Calculated properties

SrCaTi$_{2}$O$_{6}$ [I$\bar{4}$2m] / DFT-PBEsol / volume per atom 11 Å3/atom
layered LiMoO$_{2}$ [R$\bar{3}$m] / DFT-PBEsol / volume per atom 9 Å3/atom